DFT results

| crystal | symmetry | system | method | remark | result |
|---|---|---|---|---|---|
| Na2ZnGeO4 | Pc | - | r²SCAN | signs depend on the cell's orientation | d11 coefficient for second-harmonic generation -0.68 pm/V; d32 coefficient for second-harmonic generation -0.31 pm/V; d31 coefficient for second-harmonic generation 0.26 pm/V; d13 coefficient for second-harmonic generation 0.15 pm/V; d12 coefficient for second-harmonic generation -0.13 pm/V; d33 coefficient for second-harmonic generation 0.03 pm/V |
| Pr2O2Te (praseodymium oxytelluride) | #139 | temperature: 600 K | r²SCAN | - | median velocity of phonons carrying heat along the best-conducting direction 1.9 km/s; median lifetime of phonons carrying heat along the best-conducting direction 3.1 ps |
| RbKCd2P2 | #164 | - | r²SCAN+rVV10 | - | root-mean-square displacement of Rb along one axis at 0 K 0.053 Å; root-mean-square displacement of K along one axis at 0 K 0.064 Å; root-mean-square displacement of Cd along one axis at 0 K 0.043 Å; root-mean-square displacement of P along one axis at 0 K 0.061 Å |
| La2Mo2O9 | P1 | - | r²SCAN | signs depend on the cell's orientation | electronic contribution to the electro-optic coefficient r11 -0.65 pm/V; electronic contribution to the electro-optic coefficient r43 -0.27 pm/V; electronic contribution to the electro-optic coefficient r31 -0.21 pm/V; electronic contribution to the electro-optic coefficient r13 0.22 pm/V; electronic contribution to the electro-optic coefficient r22 -0.16 pm/V; electronic contribution to the electro-optic coefficient r42 0.14 pm/V |
| 211 MAX phase vanadium aluminum carbide | - | - | r²SCAN | - | thermal pressure slope ∂P_th/∂T along a at room temperature 3.8 MPa/K; compressive thermal stress along b per unit temperature rise in a fixed cell at room temperature 3.8 MPa/K; thermal pressure coefficient along the c axis at room temperature 3.7 MPa/K |
| Ba5SrS6 | #12 | mobile electrons | r²SCAN with spin–orbit coupling | - | maximum power factor per unit relaxation time (PF/τ) at room temperature 11 ×10¹⁰ W/(m K² s); maximum power factor per unit relaxation time (PF/τ) at 600 K 28 ×10¹⁰ W/(m K² s); maximum power factor per unit relaxation time (PF/τ) at 900 K 48 ×10¹⁰ W/(m K² s) |
| La2AgP2O | C2/m | electrons | r²SCAN with spin–orbit coupling | The undoped crystal's own electrons and holes change the coefficient by 10 μV/K or more up to 10¹⁹ per cm³ at 600 K and up to 10²⁰ at 900 K, and the second set's often at heavier doping and lower temperature too. Those values, of which some even have their sign reversed, hang on the gap, and on giving electrons and holes the same relaxation time. r2SCAN usually makes a gap too narrow. HSE06 gives these bands a gap of 0.57 eV | maximum power factor per unit relaxation time (PF/τ) at room temperature 7.0 ×10¹⁰ W/(m K² s); maximum power factor per unit relaxation time (PF/τ) at 600 K 15 ×10¹⁰ W/(m K² s); maximum power factor per unit relaxation time (PF/τ) at 900 K 21 ×10¹⁰ W/(m K² s) |
| HgBeTe2 | Pmc21 | - | r²SCAN and r²SCAN+rVV10 | signs depend on the cell's orientation | ionic contribution to the electro-optic coefficient r33 -2.33 pm/V; ionic contribution to the electro-optic coefficient r23 2.68 pm/V; ionic contribution to the electro-optic coefficient r51 2.83 pm/V; ionic contribution to the electro-optic coefficient r42 0.59 pm/V; ionic contribution to the electro-optic coefficient r13 0.66 pm/V |